Calculated properties

We ran ωB97X-D3(BJ) on the transition state of the gas-phase reaction CoCp(CO)2 + Si(OH)(OSiH3)3 → Co(OH)(CO)2 + Si(OSiH3)3(cyclo[CHCHCHCHCH]) (triplet path; second reactant: a molecular model of a lone silanol; surface modeled: silica) (remark: another of the model's groups binds in the highest saddle, which may lie too low) and found that its Si-C distance (forming bond) is 2.48 Å and its Si-C Mayer bond order (forming bond) is 0.36.
When the second transition state in the aqueous cleavage of the Si-C bond of SiF3-CH2Si(OH)3 (a cluster model of SiC or SiCO) by acid hydrolysis with H3O⁺ (3 further explicit waters, etchant at 1 mol/L, associative path; at this point: Si-C breaks and H transfer) is calculated with B3LYP-D4/C-PCM, the Si-C distance (bond to the leaving group) is 2.047 Å and the magnitude of the imaginary frequency is 1151 cm-1.
When the first transition state in the aqueous oxidation of the Si-C bond of SiF3-CH2SiH3 (a cluster model of SiC or SiCO) by H2SO5 (3 further explicit waters, etchant at 1 mol/L, its parts already together, multistep oxidation; at this point: Si-O forms and H transfer) is calculated with B3LYP-D4/C-PCM, the Si-C distance (bond to the leaving group) is 1.846 Å, the magnitude of the imaginary frequency is 238 cm-1, the Si-O distance (forming bond) is 1.955 Å and the angle between the forming bond and the bond to the leaving group is 92 degrees.
When the intermediate in the aqueous cleavage of the Si-C bond of SiF3-CH2SiH3 (a cluster model of SiC or SiCO) by F⁻ with NH4⁺ (3 further explicit waters, etchant at 1 mol/L, its parts already together, associative path; at this point: adduct) is calculated with B3LYP-D4/C-PCM, the Si-C distance (bond to the leaving group) is 1.899 Å, the Si-O distance (new bond) is 2.065 Å and the angle between the new bond and the bond to the leaving group is 179 degrees.
We ran B3LYP-D4/C-PCM on the first intermediate in the aqueous cleavage of the Si-C bond of SiF3-CH2CH2SiH3 (a cluster model of SiC or SiCO) by HF2⁻ (3 further explicit waters, etchant at 1 mol/L, associative path; at this point: adduct) and found that its Si-C distance (bond to the leaving group) is 1.870 Å.
When the transition state of the gas-phase reaction Al(CH3CH(CH3)O)(CH3)2 + Si(OH)3(Si(OH)3) → Al(CH3CH(CH3)O)(Si(OH)3)(CH3) + Si(OH)3(CH3) (singlet path, step 2 of 2; second reactant: a molecular model of an oxygen vacancy, which is an Si-Si bond; surface modeled: silica) is calculated with ωB97X-D3(BJ) (remark: another of the model's groups binds in the highest saddle, which may lie too low), the Si-C distance (bond that the reaction forms) is 1.85 Å and the Si-C Mayer bond order (bond that the reaction forms) is 1.18.
We ran ωB97X-D3(BJ) on the gas-phase silylation Mo(CH2CHCH2)Cp(CO)2 + Si2Cl6 → Mo(SiCl3)Cp(CO)2 + SiCl3CH2CHCH2 and found that its Si-C distance (new bond in the second product) is 1.85 Å, its Si-C Mayer bond order (new bond in the second product) is 1.10 and its Hirshfeld charge on the Si in the second product is 0.36 e.
We ran ωB97X-D3(BJ) on the TS of the gas-phase ligand exchange Sn(CH3)4 + SiH3N(CH3)2 → Sn(N(CH3)2)(CH3)3 + SiH3CH3 (singlet pathway) and found that its Si-C distance (forming bond) is 2.35 Å and its Si-C Mayer bond order (forming bond) is 0.49.
We ran ωB97X-D3(BJ) on the gas-phase protonolysis TS for SiCl(CH3)3 + HI → SiClI(CH3)2 + CH4 (singlet pathway) and found that its Si-C distance (breaking bond) is 2.13 Å, its Si-C Mayer bond order (breaking bond) is 0.61, its H-I distance (breaking bond) is 2.15 Å, its H-I Mayer bond order (breaking bond) is 0.37, its Si-I distance (forming bond) is 3.13 Å and its Si-I Mayer bond order (forming bond) is 0.32.
When the transition state of the gas-phase reaction Ru(C2H5)Cp(CO)2 + Si(OH)3(Si(OH)3) → Ru(Si(OH)3)(C2H5)(CO)2 + Si(OH)3(cyclo[CHCHCHCHCH]) (singlet path, step 1 of 2; second reactant: a molecular model of an oxygen vacancy, which is an Si-Si bond; surface modeled: silica) is calculated with ωB97X-D3(BJ), the Si-C distance (bond that the reaction forms) is 3.05 Å and the Si-C Mayer bond order (bond that the reaction forms) is 0.04.
When the first transition state of H3PO4-mediated Si-C bond cleavage in water for Si(OH)2F-CH3, a cluster representing low-k organosilicate glass (OSG) (3 further explicit waters, etchant at 1 mol/L, associative path; at this point: Si-O forms) is calculated with B3LYP-D4/C-PCM, the Si-C distance (bond to the leaving group) is 1.844 Å, the magnitude of the imaginary frequency is 135 cm-1, the Si-O distance (forming bond) is 2.319 Å and the angle between the forming bond and the bond to the leaving group is 82 degrees.
When the transition state of the gas-phase reaction Hf(MeCp)2(CH3)2 + cyclo[OSiH2OSiH2] → Hf(OSiH2OSiH2(cyclo[C(CH3)CHCHCHCH]))(MeCp)(CH3)2 (singlet path; second reactant: a molecular model of a siloxane ring of two Si; surface modeled: silica) is calculated with ωB97X-D3(BJ), the Si-C distance (forming bond) is 2.10 Å and the Si-C Mayer bond order (forming bond) is 0.61.
We ran B3LYP-D4/C-PCM on the first transition state in the aqueous cleavage of the Si-C bond of SiF3-CH2F (a cluster model of a low-k film, as made or after a plasma) by acid hydrolysis with H3O⁺ (3 further explicit waters, etchant at 1 mol/L, associative path; at this point: Si-O forms and H transfer) and found that its Si-C distance (bond to the leaving group) is 1.870 Å, its magnitude of the imaginary frequency is 469 cm-1, its Si-O distance (forming bond) is 2.428 Å and its angle between the forming bond and the bond to the leaving group is 78 degrees.